vdW-DF-C09 gives monoclinic CdMg₂GeS₄ (Cm) (+3% biaxial strain in (001), no Poisson relaxation) (remark: doubtful) an E(ε) − E(0) of 17.87 meV per atom and an average of the two in-plane principal stresses (tension taken as positive) of 4.688 GPa.
r2SCAN gives galena (PbS) (Fm-3m) (+1% biaxial strain in the (110) plane, other dimensions held) an E(ε) − E(0) of 2.082 meV per atom and an average of the two in-plane principal stresses (tension taken as positive) of 1.294 GPa.